1. ThPH in P6₃/mmc: LDA bulk modulus K 125 GPa
2. TiVMnC in I4mm: r2SCAN bulk modulus K 145 GPa
3. Co₉Si₄B₂ in I4̄2m: r2SCAN bulk modulus K 238 GPa
4. TmSb in Fm-3m: r2SCAN bulk modulus K 67 GPa
5. ZnCoO₂ in I4̄2d: r²SCAN+U bulk modulus K 145 GPa
6. Li₂AlBO₄ in I4̄: r2SCAN bulk modulus K 128 GPa
7. Mn₂CoAl in F4̄3m: r2SCAN bulk modulus K 105 GPa
8. AlSiP in P3m1: r2SCAN bulk modulus K 91 GPa
9. Li₁₀Ni₄GeO₁₁ in P1̄: r²SCAN+U bulk modulus K 105 GPa
10. MgSn2VO6 in R-3: r²SCAN+U bulk modulus K 167 GPa
11. CdSnMo2O6 in R3: r²SCAN+U bulk modulus K 180 GPa
12. HfZrTi₂Mn₈ in P3m1: r2SCAN bulk modulus K 84 GPa